rev-vdW-DF2 on r2SCAN+rVV10 geometries run on non-crystalline GeSe, reaction Ge-Ge + CH3OH → Ge-OCH3 + H-Ge of one molecule with one Ge-Ge bond, lowest located in a site search for this bond type (remark: the same calculation in r2SCAN+rVV10 missed its lab check on reaction energies; a learned potential made the glass) finished: reaction energy (from the free gas and the empty glass, negative if favourable) = 0.68 eV
r2SCAN ΔSCF run on amorphous In-Zn mixed oxide with a molar In-to-Zn ratio of 2:1, O atom (neighbours In at 2.11 Å (which has 5 O), In at 2.15 Å (6 O), In at 2.26 Å (6 O); 2.81 Å from the defect) at an O vacancy with one H 2.5 Å away (charge -1; as H on metal; the missing O was bonded to 4 In; the metals nearest to the vacant site are In at 1.6 Å, In at 1.9 Å, In at 2.4 Å, In at 2.6 Å and Zn at 3.6 Å) (remark: not checked against measurements; a learned potential made the glass; it may ionize in a larger cell; metals trap two of the electrons, and in HSE06 such forms are almost never as stable as charge +1; without the cell's charged background, about 0.2 eV higher per unit of positive charge) finished: core-level O 1s binding-energy shift (relative to its element's mean in the defect-free film) = -0.75 eV
harmonic transition-state theory on RPBE//rev-vdW-DF2 run on the reaction Co(Me-amd)2* → Co(CH3NC(CH2)NCH3)(Me-amd)* + H* on Si-terminated CoSi2(111) precovered with 2.7 N(CH3)2 per nm², 1.49 nm² cell, Me-amd: N,N'-dimethylacetamidinate (remark: an adsorbed state may be short-lived; may be too fast, as any rise to the separated fragments isn't counted; the reactant is unbound in this method, so this means little) finished: log10 of the forward rate constant in s⁻¹ (200 °C) = 3.2, log10 of the forward rate constant in s⁻¹ (300 °C) = 4.9, log10 of the forward rate constant in s⁻¹ (400 °C) = 6.1
r2SCAN on HSE06 geometries run on α-Al2O3, Mg-Mg pair (Mg_Al–Mg_Al), charge 0, spin 1, about Ci symmetry, nucleus: O with 3 Al at 1.85 to 1.93 Å and 1 Mg at 2.04 Å, 2.55 Å from the atom with the most spin, mean of 2 alike finished: quadrupole coupling eQVzz/h of ¹⁷O = 3.33 MHz, net spin on the atom (in its Voronoi cell) = 0.056 electrons